Computed values

- ClF3 adsorbed on fluorinated α-Al2O3(0001), with 15.3 bridging F per nm², coverage 0.73 per nm², intact: RPBE-D3//r2SCAN+rVV10 (remark: not checked against measurements) adsorption energy (negative if bound) -0.17 eV
- regular Si-O bond near the interface of SiO2 on the polar faces of 4H-SiC, 0.1 Å into the amorphous SiO2 from interface 1, the Si face, (0001), of 4H-SiC against SiO2, total charge 0, reaction: Si-O + H2 → Si-H + H-O: hybrid DFT (HSE06) (remark: one path at one site in one model; not checked against measurements) reverse barrier 0.78 eV
- vacuum-separated ZrO2 (010) slab containing 6 cation planes and constructed from the antipolar orthorhombic structure (space group Pbca), Miller indices referred to a 10.1 × 5.3 × 5.1 Å cell, under +1.5% biaxial strain, clean surfaces: r2SCAN+rVV10 (remark: not checked against measurements) spacing between cation layers 1 and 2 (counted from the surface, mean of both faces) 2.499 Å, spacing between cation layers 2 and 3 (counted from the surface, mean of both faces) 2.617 Å, spacing between cation layers 3 and 4 (counted from the surface, mean of both faces) 2.614 Å
- adsorbate-free Ru(0001), O atom (bonded to H and C) of intact adsorbed HCOOH, surface coverage 0.99 nm⁻²: PBEsol ΔSCF on r2SCAN+rVV10 geometries (remark: at best metastable, as a reacted form is lower) core-level O 1s binding energy (from the Fermi level, calibrated to one measured line) 533.14 eV
- NH2⁻ formation from NiCl(NH2) by gas-phase DEA with loss of neutral NiCl: B2GP-PLYP-D3(BJ)//ωB97X-D3(BJ) (remark: not checked against measurements; spin-contaminated; an electronic state is unsure) thermochemical threshold energy at 0 K 2.96 eV
- (100) face of MgO with no preadsorbed species, etch step *OH + *OH → *O + H2O(g) (H2O forming from OH and a neighbouring OH; once the site has reacted with 2 HF), in-plane cell area of 1.41 nm²: HSE06-D3(BJ)//r2SCAN+rVV10 (remark: not checked against measurements; a better way to the gas may need less; a higher saddle may lie on the way; the initial surface may have a lower form; the saddle covers only a later part of the step) overall barrier (largest rise from any state to a later one, desorption included) 1.49 eV
- bare Co(0001), reaction WF6 → WF5* + F*, 0.84 nm² cell: rev-vdW-DF2//r2SCAN+rVV10 (remark: not checked against measurements) reaction energy (from the separated reactants to the adsorbed products, with the surface annealed) -0.49 eV
- clean molybdenum (110) surface, TaCl5 adsorbed on a full inhibitor layer of (dimethylamino)trimethylsilane (bound by SiMe3(NMe2) → SiC5H14N* + ½ H2; 2.0 per nm²), less one molecule per cell,, supercell area of 1.54 nm²: r2SCAN+rVV10 shortest distance from the molecule's Cl to the surface's Mo 2.48 Å, shortest distance from the molecule's Ta to the surface's Mo 2.72 Å, height of the precursor's Ta above the undisturbed layer's top heavy atom -2.5 Å, net Bader charge of the adsorbed molecule -1.60 e